DFT results

reaction Ni(tmeda)Cl2* → Ni(tmeda)Cl* + Cl* on Al/Ni-terminated NiAl(110), tmeda: tetramethylethylenediamine | rev-vdW-DF2 (remark: further bonds break past the saddle) | Ni–Cl distance in the transition state, breaking bond: 2.87 angstrom | transition-state imaginary-mode wavenumber with immobile slab atoms, sign dropped: 63 cm-1 | net atomic Bader charges summed over the adsorbate in the transition state: -0.70 e | ZPVE correction to the forward barrier height: -0.02 eV
the reaction NiCl* → Ni* + Cl* on Si-terminated NiSi2(111) | rev-vdW-DF2 | Ni–Cl distance in the transition state, breaking bond: 3.15 angstrom | transition-state imaginary-mode wavenumber with immobile slab atoms, sign dropped: 70 cm-1 | net atomic Bader charges summed over the adsorbate in the transition state: -0.80 e | ZPVE correction to the forward barrier height: -0.01 eV